Computed values

compound & space group & method & result \\
\hline
intermetallic MnAu₆Zn₂ & C2/m, no. 12 & r2SCAN & unsigned on-site spin magnetic moment (Mn, w/ SOC) 4.13 Bohr magnetons \\
Na2SrPaF8 & I-4m2 & r2SCAN & mean atomic volume 14.6 Å^3/atom \\
intermetallic LaSc₂Ga & P4/mmm, no. 123 & r2SCAN & minimum Sc–Ga interatomic distance 2.92 Å; La–La nearest-neighbor distance 3.40 Å \\
CaSc2HfS6 & R3 & r2SCAN & E_form -2.08 eV per atom \\
μ-Nb₆Fe₇ & R3̄m, no. 166 & r2SCAN & relative change in magnetic moment per unit volumetric strain, (dM/M)/(dV/V) 1.30; hydrostatic bulk modulus 174 GPa \\
intermetallic VFe₃Al₂ & Cmmm, no. 65 & r2SCAN & maximum ρλ over the transport axes 55.4 ×10⁻¹⁶ Ω m² \\
Cs₂RaZn₃F₁₂ (cesium radium zinc fluoride) & R3̄m, no. 166 & r2SCAN & bandgap calculated with spin–orbit coupling (SOC) 0.00 eV \\
intermetallic NbVNiRh & Pmmm, no. 47 & r2SCAN & orbital-resolved DOS at EF for Nb 4d (eV⁻¹ per Nb atom) 0.71; orbital-resolved DOS at EF for V 3d (eV⁻¹ per V atom) 1.07; orbital-resolved DOS at EF for Ni 3d (eV⁻¹ per Ni atom) 0.49; orbital-resolved DOS at EF for Rh 4d (eV⁻¹ per Rh atom) 0.40 \\
LaY11 & P6/mmm & r2SCAN & orbital-resolved DOS at EF for La 5d (eV⁻¹ per La atom) 0.92; orbital-resolved DOS at EF for La 4f (eV⁻¹ per La atom) 0.13; orbital-resolved DOS at EF for Y 4d (eV⁻¹ per Y atom) 0.95 \\
intermetallic ZrPdAl₅ & P4/mmm, no. 123 & r2SCAN & E_form -0.55 eV per atom \\
CsRbCdCl₄ (cesium rubidium cadmium chloride) & I4mm, no. 107 & r2SCAN+rVV10 & average partial charge on cesium by Bader partitioning 0.87 e; average partial charge on rubidium by Bader partitioning 0.88 e; average partial charge on cadmium by Bader partitioning 1.22 e; average partial charge on chlorine by Bader partitioning -0.74 e \\
Pb₂CoTeO₆ & P1̄, no. 2 & r2SCAN+U & average on-site plus induced spin moment μs per Co 3 Bohr magnetons \\
LaMnGeO5 & P-1 & r2SCAN+U & K/μ 2.24; longitudinal elastic wave velocity (vl) 5.93 km/s; transverse speed of sound 3.14 km/s; mean sound velocity vm 3.50 km/s; θD 447 K; lower limit of lattice thermal conductivity 1.2 W/m·K \\
LuAgSe₂ (lutetium silver selenide) & P2₁2₁2₁, no. 19 & r2SCAN & E_form -1.35 eV per atom \\
intermetallic RhIn₅ & Pmma, no. 51 & r2SCAN & single-crystal elastic constant C44 16.7 GPa; single-crystal elastic constant C55 28.0 GPa; single-crystal elastic constant C66 42.6 GPa \\
SrBi2S4 & Pnma & r2SCAN+rVV10 shifted to the HSE06 gap & calculated excess of the optical onset over the energy gap 0.16 eV; direct absorption onset at α = 10 μm⁻¹ 2.66 eV; direct-transition absorption coefficient α(589 nm) 0.00 per μm; maximum theoretical PV efficiency for a 0.5-micrometer-thick absorber (direct absorption only) 14.5 % \\
intermetallic Mg₄RhZn₃ & P4/mmm, no. 123 & r2SCAN & λ_dip (reflectance) 490 nm; reflectivity at the dip 68 % \\
Fe₃(P₂O₇)₂ & P2₁/c, no. 14 & r2SCAN+U & average Bader volume of Fe 8.3 Å³; average Bader volume of P 2.8 Å³; average Bader volume of O 14.6 Å³ \\
NaCdAlCl₆ (sodium cadmium aluminum chloride) & P312, no. 149 & r2SCAN+rVV10 & EFG Vzz (Al) -0.04 ×10²¹ V/m²; EFG asymmetry (Al) 0.00; magnitude of the Al quadrupole coupling constant 0.143 MHz; highest zero-field quadrupole resonance frequency of the Al nuclei 0.043 MHz; EFG Vzz (Cl) -10.4 ×10²¹ V/m²; EFG asymmetry (Cl) 0.77 \\
K₃CeNb₂O₈ (potassium cerium niobium oxide) & P3̄m1, no. 164 & r2SCAN+U shifted to the HSE06 gap & refractive index for 589 nm light polarised normal to the c axis 1.75; real part of the refractive index for E ∥ c at 589 nm 1.82 \\
La2Pt4GaSi3 & P-4m2 & r2SCAN & E_form -1.17 eV per atom \\
Li₈Mn₂Fe₂O₁₁ (lithium manganese iron oxide) & P1, no. 1 & HSE06 & highest Fe on-site moment magnitude within atom-centered spheres 3.99 Bohr magnetons; highest Mn on-site moment magnitude within atom-centered spheres 2.68 Bohr magnetons; highest O on-site moment magnitude within atom-centered spheres 0.20 Bohr magnetons \\
ordered Cs₀.₂₅Rb₀.₂₅K₀.₅I & P2/m, no. 10 & r2SCAN+rVV10 & EFG Vzz (Cs) -1.95 ×10²¹ V/m²; EFG asymmetry (Cs) 0.59; magnitude of the Cs quadrupole coupling constant 0.162 MHz; highest zero-field quadrupole resonance frequency of the Cs nuclei 0.033 MHz; EFG Vzz (Rb) -1.09 ×10²¹ V/m²; EFG asymmetry (Rb) 0.42 \\
CaYSb & I4/mmm & r2SCAN+rVV10 & 4d orbital population per Y atom (occupied states) 2.2; band center ε_4d − EF of occupied Y states -1.96 eV; 5s orbital population per Sb atom (occupied states) 1.6; band center ε_5s − EF of occupied Sb states -9.93 eV; 5p orbital population per Sb atom (occupied states) 4.3; band center ε_5p − EF of occupied Sb states -3.14 eV \\